Calculated properties

* Cd2FeGeO4 (P1): r2SCAN+U zz component of the Fe electric-field-gradient tensor in its principal axis system 15.4 ×10²¹ V/m², Fe quadrupolar asymmetry parameter η_Q 0.33, zz component of the Ge electric-field-gradient tensor in its principal axis system -3.06 ×10²¹ V/m², Ge quadrupolar asymmetry parameter η_Q 0.47, absolute value of the nuclear quadrupole coupling constant of germanium 14.5 MHz, frequency of the uppermost Ge NQR line 2.37 MHz
* BaSr2Cd4 (Immm): r²SCAN zz component of the Ba electric-field-gradient tensor in its principal axis system -1.30 ×10²¹ V/m², Ba quadrupolar asymmetry parameter η_Q 0.62, absolute value of the nuclear quadrupole coupling constant of barium 7.40 MHz, frequency of the uppermost Ba NQR line 3.93 MHz, zz component of the Sr electric-field-gradient tensor in its principal axis system 0.51 ×10²¹ V/m², Sr quadrupolar asymmetry parameter η_Q 0.40
* YGeBi (Cmcm): r2SCAN+rVV10 zz component of the Bi electric-field-gradient tensor in its principal axis system -65.6 ×10²¹ V/m², Bi quadrupolar asymmetry parameter η_Q 0.17, absolute value of the nuclear quadrupole coupling constant of bismuth 669 MHz, frequency of the uppermost Bi NQR line 111 MHz
* CaZn17Al (R3m): r²SCAN zz component of the Ca electric-field-gradient tensor in its principal axis system 0.66 ×10²¹ V/m², Ca quadrupolar asymmetry parameter η_Q 0.00, absolute value of the nuclear quadrupole coupling constant of calcium 0.656 MHz, frequency of the uppermost Ca NQR line 0.141 MHz, zz component of the Al electric-field-gradient tensor in its principal axis system 0.61 ×10²¹ V/m², Al quadrupolar asymmetry parameter η_Q 0.00
* Gd2Ni2In (Cmmm): r²SCAN zz component of the Gd electric-field-gradient tensor in its principal axis system -2.98 ×10²¹ V/m², Gd quadrupolar asymmetry parameter η_Q 0.46, absolute value of the nuclear quadrupole coupling constant of gadolinium 91.6 MHz, frequency of the uppermost Gd NQR line 47.4 MHz, zz component of the Ni electric-field-gradient tensor in its principal axis system 5.43 ×10²¹ V/m², Ni quadrupolar asymmetry parameter η_Q 0.68
* Cd4Be3Si3O12Te (P-43n): r²SCAN zz component of the Si electric-field-gradient tensor in its principal axis system 0.46 ×10²¹ V/m², Si quadrupolar asymmetry parameter η_Q 0.00, zz component of the O electric-field-gradient tensor in its principal axis system -5.22 ×10²¹ V/m², O quadrupolar asymmetry parameter η_Q 0.76, absolute value of the nuclear quadrupole coupling constant of oxygen 3.23 MHz, frequency of the uppermost O NQR line 0.889 MHz
* ScZr2C2 (Immm): r²SCAN zz component of the Sc electric-field-gradient tensor in its principal axis system 5.63 ×10²¹ V/m², Sc quadrupolar asymmetry parameter η_Q 0.04, absolute value of the nuclear quadrupole coupling constant of scandium 29.9 MHz, frequency of the uppermost Sc NQR line 6.41 MHz, zz component of the Zr electric-field-gradient tensor in its principal axis system -9.47 ×10²¹ V/m², Zr quadrupolar asymmetry parameter η_Q 0.29
* Zr10CuSn7 (P-31m): r²SCAN zz component of the Cu electric-field-gradient tensor in its principal axis system -0.57 ×10²¹ V/m², Cu quadrupolar asymmetry parameter η_Q 0.00, absolute value of the nuclear quadrupole coupling constant of copper 3.01 MHz, frequency of the uppermost Cu NQR line 1.51 MHz
* La2CoPtC (P4/mmm): r²SCAN zz component of the La electric-field-gradient tensor in its principal axis system -28.3 ×10²¹ V/m², La quadrupolar asymmetry parameter η_Q 0.33, absolute value of the nuclear quadrupole coupling constant of lanthanum 141 MHz, frequency of the uppermost La NQR line 29.8 MHz, zz component of the Co electric-field-gradient tensor in its principal axis system -8.42 ×10²¹ V/m², Co quadrupolar asymmetry parameter η_Q 0.07
* Ga2TeS2 (I4_1md): r2SCAN+rVV10 zz component of the S electric-field-gradient tensor in its principal axis system -5.57 ×10²¹ V/m², S quadrupolar asymmetry parameter η_Q 0.12, absolute value of the nuclear quadrupole coupling constant of sulfur 9.35 MHz, frequency of the uppermost S NQR line 4.68 MHz
* Mo2Cr4Ge3C3 (C2/c): r²SCAN zz component of the Mo electric-field-gradient tensor in its principal axis system -1.97 ×10²¹ V/m², Mo quadrupolar asymmetry parameter η_Q 0.39, absolute value of the nuclear quadrupole coupling constant of molybdenum 1.05 MHz, frequency of the uppermost Mo NQR line 0.306 MHz
* Ba2Pt4InGa3 (P-4m2): r²SCAN zz component of the Ba electric-field-gradient tensor in its principal axis system 1.58 ×10²¹ V/m², Ba quadrupolar asymmetry parameter η_Q 0.43, absolute value of the nuclear quadrupole coupling constant of barium 9.02 MHz, frequency of the uppermost Ba NQR line 4.64 MHz, zz component of the In electric-field-gradient tensor in its principal axis system -0.70 ×10²¹ V/m², In quadrupolar asymmetry parameter η_Q 0.00
* Co3InGe2 (P6/mmm): r²SCAN zz component of the Co electric-field-gradient tensor in its principal axis system -5.02 ×10²¹ V/m², Co quadrupolar asymmetry parameter η_Q 0.97, absolute value of the nuclear quadrupole coupling constant of cobalt 51.0 MHz, frequency of the uppermost Co NQR line 9.83 MHz, zz component of the In electric-field-gradient tensor in its principal axis system 40.2 ×10²¹ V/m², In quadrupolar asymmetry parameter η_Q 0.07
* YCoRh2C (P4/mmm): r²SCAN zz component of the Rh electric-field-gradient tensor in its principal axis system -3.16 ×10²¹ V/m², Rh quadrupolar asymmetry parameter η_Q 0.75, zz component of the C electric-field-gradient tensor in its principal axis system -0.72 ×10²¹ V/m², C quadrupolar asymmetry parameter η_Q 0.00
* FeBeSi (I4mm): r²SCAN zz component of the Si electric-field-gradient tensor in its principal axis system -3.72 ×10²¹ V/m², Si quadrupolar asymmetry parameter η_Q 0.00
* Ba5Ho8Zn4O21 (I4/m): r²SCAN zz component of the Zn electric-field-gradient tensor in its principal axis system 3.83 ×10²¹ V/m², Zn quadrupolar asymmetry parameter η_Q 0.30, absolute value of the nuclear quadrupole coupling constant of zinc 11.3 MHz, frequency of the uppermost Zn NQR line 3.34 MHz